formula & method & nearest surface Mo distance from adsorbate C [angstrom] & nearest surface Mo distance from adsorbate O [angstrom] & longest C–H bond in the adsorbed species [angstrom] & largest C-C bond length inside the adsorbate [angstrom] & carbon–oxygen bond length in the adsorbate [angstrom] \\
\hline
CHCHCCCHO on the (321) surface of molybdenum & rev-vdW-DF2 & 2.13 & 2.12 & 1.12 & 1.47 & 1.37 \\